When the helium–krypton neutral-atom pair in isolation (lowest electronic state found, relative to the separate atoms) is calculated with scalar-relativistic ωB97M-V (remark: the same calculation in r2SCAN missed its lab check on noble gases' repulsion below 80 eV), the interaction energy (2.2 Å apart) is 0.460 eV, the interaction energy (2.4 Å apart) is 0.212 eV, the interaction energy (2.6 Å apart) is 0.093 eV, the interaction energy (2.8 Å apart) is 0.038 eV and the interaction energy (3 Å apart) is 0.014 eV.
We ran ωB97M-V/SMD//B3LYP-D4 on the aqueous cleavage of the Si-O bond of Si(C(CH3)3)(OH)2-OSiH3 (a cluster model of a low-k film or a silane's monolayer) by OH⁻ (3 further explicit waters, etchant at 1 mol/L, associative path) (remark: this method missed its lab check) and found that its Gibbs energy barrier at 25 °C (largest rise from the reactants or any minimum reached first) is 74.2 kJ/mol, its log10 of the Eyring rate per bond in s⁻¹ (25 °C, 1 mol/L of etchant) is -0.2 and its log10 of the second-order Eyring rate constant per bond in L mol⁻¹ s⁻¹ (25 °C, dilute limit) is 2.1.
When Ge–H bond rupture by F⁻(aq) in the Ge model cluster Ge(GeH$_3$)$_2$F–H (3 further explicit waters, etchant at 1 mol/L, associative path) is calculated with r2SCAN-D4/SMD//B3LYP-D4 (remark: this method missed its lab check; no saddle was found, so a constrained structure stands in for it; in ωB97M-V/SMD it lies below a neighboring minimum, so is no barrier from that side), the Gibbs energy of the first transition state relative to the separated reactants (Ge-F forms, 25 °C) is 30.0 kJ/mol.
When an isolated pair of neutral P and Cs atoms (lowest electronic state found, head-on collision, by centre-of-mass energy) is calculated with scalar-relativistic PBE0 (remark: not checked against measurements), the distance of closest approach (at 1000 eV) is 0.576 Å and the distance of closest approach (at 3000 eV) is 0.3863 Å.